{"formula": "Hf3Co2Cu", "sg": "P4/mmm", "xc": "DFT-r2SCAN", "density of states within about 0.2 eV of the Fermi level [states/eV per atom]": 0.797}
{"formula": "Mg2InN", "case": "(11-20)-cut slab, thickness ≈ 8 Å, indices referred to the ordered cell, Al substituted for the outermost In", "xc": "DFT-HSE06", "remark": "doubtful", "density of states within about 0.2 eV of the Fermi level [states/eV per atom]": 0.169}
{"formula": "BaAuIn3", "sg": "I4mm", "case": "(100) surface, 7.1 Å film", "xc": "r2SCAN+D3(BJ)", "remark": "doubtful", "density of states within about 0.2 eV of the Fermi level [states/eV per atom]": 0.501}
{"formula": "HfTa4Si3(101) slab", "sg": "I4/mcm, #140", "case": "t_film = 6.8 Å", "xc": "DFT-PBEsol", "density of states within about 0.2 eV of the Fermi level [states/eV per atom]": 0.720}
{"formula": "sodium ozonide", "sg": "Imm2, #44", "xc": "rev-vdW-DF2", "density of states within about 0.2 eV of the Fermi level [states/eV per atom]": 0.347, "mean Fermi velocity [10⁵ m/s]": 2.166}
{"formula": "La3CoGa3Sn2(10-10) slab", "sg": "P-62m, #189", "case": "t_film = 19.2 Å", "xc": "DFT-r2SCAN", "density of states within about 0.2 eV of the Fermi level [states/eV per atom]": 0.524}
{"formula": "CoNi(11-20) slab", "sg": "P-6m2, #187", "case": "t_film = 7.3 Å", "xc": "BEEF-vdW", "density of states within about 0.2 eV of the Fermi level [states/eV per atom]": 1.395, "spin polarisation near the Fermi level [%]": -76.60, "largest spin moment on one atom [μB]": 1.910}
{"formula": "Au4CuGa", "case": "(010)-cut slab, ~11 Å thick ({001} of the parent tetragonal lattice), outermost Au replaced by Pt", "xc": "HSEsol", "density of states within about 0.2 eV of the Fermi level [states/eV per atom]": 0.281}
{"formula": "MnPd4Cu4", "sg": "I4/mmm", "case": "(110) surface, 11.1 Å film", "xc": "DFT (LDA)", "density of states within about 0.2 eV of the Fermi level [states/eV per atom]": 0.474, "spin polarisation near the Fermi level [%]": 4.82, "largest spin moment on one atom [μB]": 3.492}
{"formula": "HfNb2MoC4(010) slab", "sg": "C2/m, #12", "case": "t_film = 7.9 Å", "xc": "DFT-r2SCAN", "density of states within about 0.2 eV of the Fermi level [states/eV per atom]": 0.487}
{"formula": "Ir5ZnAl4(110) slab", "sg": "P4/mmm, #123", "case": "t_film = 8.4 Å", "xc": "GAM", "density of states within about 0.2 eV of the Fermi level [states/eV per atom]": 0.541}
{"formula": "Rh4NiZn", "sg": "C2/m", "case": "(100) surface, 13.0 Å film", "xc": "r2SCAN+rVV10", "density of states within about 0.2 eV of the Fermi level [states/eV per atom]": 1.472}
{"formula": "Ti2Ir(100) slab", "sg": "I4/mmm, #139", "case": "t_film = 4.6 Å", "xc": "DFT (LDA)", "density of states within about 0.2 eV of the Fermi level [states/eV per atom]": 1.418}
{"formula": "Sr2InSn(110) slab", "sg": "Fm-3m, #225", "case": "t_film = 8.5 Å", "xc": "DFT-PBEsol", "density of states within about 0.2 eV of the Fermi level [states/eV per atom]": 0.607}
{"formula": "Sc3NiZn2(010) slab", "sg": "Cmmm, #65", "case": "t_film = 6.9 Å", "xc": "DFT-PBEsol", "density of states within about 0.2 eV of the Fermi level [states/eV per atom]": 1.213}
{"formula": "Ti2TaW2Mo4", "sg": "C2/m, #12", "xc": "rVV10", "density of states within about 0.2 eV of the Fermi level [states/eV per atom]": 0.745}
{"formula": "In3Ga2Te5", "sg": "C2/m", "case": "(010) surface, 8.5 Å film", "xc": "DFT-r2SCAN", "density of states within about 0.2 eV of the Fermi level [states/eV per atom]": 0.331}
{"formula": "zeta-V4C3", "xc": "DFT (LDA)", "density of states within about 0.2 eV of the Fermi level [states/eV per atom]": 0.497}
{"formula": "ZrCo2P2", "case": "(100) film, about 7 Å thick (on the ordered crystal's own axes), with Cu for the outermost Co", "xc": "DFT-PBEsol", "density of states within about 0.2 eV of the Fermi level [states/eV per atom]": 0.590}
{"formula": "Ba3SnCl2(100) slab", "sg": "Immm, #71", "case": "t_film = 9.5 Å", "xc": "DFT (LDA)", "density of states within about 0.2 eV of the Fermi level [states/eV per atom]": 0.263}
{"formula": "ZrAsS", "sg": "Immm, #71", "xc": "DFT-PBEsol", "density of states within about 0.2 eV of the Fermi level [states/eV per atom]": 0.182, "shear modulus (Hill average) [GPa]": 72.06, "Young's modulus (Hill average) [GPa]": 177.8, "Poisson's ratio (Hill average)": 0.234, "longitudinal speed of sound in a polycrystal [km/s]": 5.932, "transverse speed of sound in a polycrystal [km/s]": 3.497}
{"formula": "MgZrAl", "case": "(10-10)-cut slab, approximately 14 Å thick, indexed in the unit cell of the ordered structure", "xc": "DFT (LDA)", "remark": "doubtful: the average over energy may be far from the value at the Fermi level itself, and can even change the other way", "density of states within about 0.2 eV of the Fermi level [states/eV per atom]": 0.806}
{"formula": "Sc3Zn2In", "sg": "P4/mmm, #123", "xc": "DFT-r2SCAN", "density of states within about 0.2 eV of the Fermi level [states/eV per atom]": 0.660}
{"formula": "SnCdSe2", "sg": "P4/mmm", "case": "(110) surface, 5.8 Å film", "xc": "DFT-r2SCAN", "density of states within about 0.2 eV of the Fermi level [states/eV per atom]": 0.212}